Computed values

formula & symmetry & system & theory & remark & result \\
\hline
CaAl4O7 & C2/c & La on Ca's site, in the growth that favours it most & r2SCAN with HSE06 band edges & further charges may be stable & formation energy with Fermi level in mid gap -1.05 eV \\
(0001) Ti$_{3}$CrC$_{2}$As$_{2}$ surface & P3m1, No. 156 & As-terminated, with Ti beneath & r²SCAN & - & work function 5.4 eV \\
Al2O3 & - & N migration by the vacancy mechanism, corundum, on O's site, paired with a vacancy of O, charge -1 & CCSD(T) embedded in RPA+ & At the highest saddle the closed shell isn't the lowest electronic state; this method missed its lab check & migration barrier (in all three dimensions) 5.35 eV \\
Cu2CdSiSe3S & Cm & (11-2) surface, ending in Cu over S, from the bulk band edges & r²SCAN & - & electron affinity 4.2 eV \\
tetragonal zinc orthotitanate & - & titanium monovacancy ($\mathrm{V_{Ti}}$) & r2SCAN with HSE06 band edges & further charges may be stable & emission width at 300 K (hole capture at charge -4) 0.44 eV \\
Sr$_{3}$MgPtO$_{6}$ & R$\bar{3}$c, No. 167 & magnesium-on-platinum antisite defect ($\mathrm{Mg_{Pt}}$) & r2SCAN with HSE06 band edges & further charges may be stable & emission width at 300 K (electron capture at charge -1) 0.66 eV \\
wurtzite cadmium sulfide & P6$_{3}$mc, No. 186 & sulfur-on-cadmium antisite defect ($\mathrm{S_{Cd}}$) & r2SCAN+rVV10 with HSE06 band edges & - & transition level above valence band (-1/-2) 1.85 eV; transition level below conduction band (-1/-2) 0.37 eV \\
(110) BaCoF$_{5}$ surface & P2$_{1}$2$_{1}$2$_{1}$, No. 19 & terminated by a half-occupied layer of F, with F, F, 2 F and BaCoF$_{2}$ beneath & r2SCAN+U & - & outer atoms move out from slab middle (F) -0.24 Å \\
Al$_{2}$TeSe$_{2}$ & I4$_{1}$md, No. 109 & selenium monovacancy ($\mathrm{V_{Se}}$), at the allowed chemical potentials that minimize its formation energy & r2SCAN+rVV10 with HSE06 band edges & - & formation energy with Fermi level in mid gap 1.74 eV \\
Ba3MgTa2O9 & P-3m1 & (01-12) surface, ending in half a plane of O over BaTaO, from the bulk band edges & HSE & - & electron affinity 1.6 eV \\
(101) La$_{2}$NiGa$_{10}$ surface & I4/mmm, No. 139 & Ga-terminated, with Ga, Ga, Ga and La beneath & r²SCAN & - & work function 4.1 eV \\
HoNiAl & P-62m & (10-10) surface, ending in Ho over Ni & r²SCAN & - & tensile surface stress averaged over directions 0.6 N/m \\